First-principles data

the aqueous conversion of [In(C2H8N2)(H2O)4]³⁺ (octahedral, singlet, ligand bound by 2 amine N) to [In(C2H9N2)(OH)(H2O)4]³⁺ (octahedral, singlet, ligand bound by 1 amine N, protonated at amine N) (balanced by liquid water; ligand, in any protonation state: ethylenediamine) was studied in LC-ωPBE-D3(BJ)/SMD//B3LYP-D4 with no outer waters (remark: not checked against measurements), where its standard Gibbs energy change at 25 °C equals 17.3 kJ mol⁻¹.
Within ωB97M-V//ωB97X-D3(BJ), the gas-phase formation of BCl2CH3 and Al(CH3)2Cl from BCl3 and Al(CH3)3 via ligand exchange is found to have an Eckart tunneling coefficient of the highest-lying transition state at 100 °C of 1, an Eckart tunneling coefficient of the highest-lying transition state at 200 °C of 1, an Eckart tunneling coefficient of the highest-lying transition state at 300 °C of 1 and an Eckart tunneling coefficient of the highest-lying transition state at 400 °C of 1.
Within ωB97M-V//r2SCAN+rVV10, the reaction Al(C2H5)* + F* + Zn(C2H5)2(g) → Al(C2H5)2* + ZnF(C2H5)(g) at a top Al atom (originally bonded to 4 F and 2 O) on a-AlOF (in a rebuilt form of the surface, 1.39 nm² cell) (remark: not checked against measurements; a state may be metastable; one site of one small amorphous model) is found to have a ΔE_uptake of the ligand of 1.70 eV.
Within r²SCAN, the Al-C pair (Al on Ru's site and interstitial C) in Ru in P63/mmc (96-site supercell) (remark: not checked against measurements; the interaction reaches far, so further shells and periodic images may matter; only an order of magnitude, with no vibrational entropy) is found to have a log10 of the equilibrium association constant K = [XY]/([X][Y]) in dilute solution at 100 °C (pair and free-solute concentrations per host atom) of 3.2 and a log10 of the equilibrium association constant K = [XY]/([X][Y]) in dilute solution at 400 °C (pair and free-solute concentrations per host atom) of 2.3.
Within PBE0-D3(BJ)/SMD//B3LYP-D4, Si-Br bond cleavage in Si(SiH3)3-Br (cluster model of halogen-etched Si) by aqueous OH⁻ (3 further explicit waters, etchant at 1 mol/L, direct path with no adduct) (remark: this method missed its lab check; no saddle was found, so a constrained structure stands in for it; in ωB97M-V/SMD it lies below a neighboring minimum, so is no barrier from that side) is found to have a Gibbs free energy of the transition state (Si–O formation, Si–Br cleavage and H transfer) relative to the separated reactants at 25 °C of 34.9 kJ mol⁻¹.
Within r²SCAN, an O atom (bonded to 2 In and 1 Zn; 2.98 Å from the defect) at interstitial H (charge +1; as a hydroxyl; nearest metals Zn at 2.4 Å, In at 2.5 Å, Zn at 2.6 Å, In at 2.7 Å and Ga at 3.0 Å) in a-In–Ga–Zn–O with cation ratio In:Ga:Zn = 4:2:3 (remark: such values missed their lab check; a learned potential made the glass) is found to have a ¹⁷O quadrupole coupling constant (C_Q) of 4.12 MHz and an EFG asymmetry parameter η of 0.26.
the SiH3N(CH3)2 + AlCl3 → SiH2ClN(CH3)2 + AlHCl2 TS (ligand exchange, gas phase) (singlet path) was studied in ωB97X-D3(BJ), where its length of the forming Al–H bond equals 1.64 angstrom and its Mayer bond order of the forming Al-H bond equals 0.52.
the gas-phase reaction GeCl3(NHiPr) → GeCl3(NH2) + propene was studied in PBE0-D3(BJ) (remark: not checked against measurements), where its enthalpy of activation, ΔH‡, at T = 298 K for one step equals 274.0 kJ mol⁻¹ and its S_TS − S_reactants at 298 K and 1 bar, single step equals 4 J/(mol K).